- non-crystalline SiO2 carrying 4.1 Si-CH3 terminations per nm² of surface, surface O atom (bonded to 2 Si; 2.8 Å below the adsorbate-free surface's top heavy atom) beside reacted ClF3 (split into ClF (with no bond to the surface), CH3F (with CH3 from the slab, with no bond to the surface) and F (on Si)), θ = 0.69 nm⁻²: r²SCAN+rVV10 (remark: one small patch, and a learned potential made the glass; other products may be lower) bond length O-Si 1.61 Å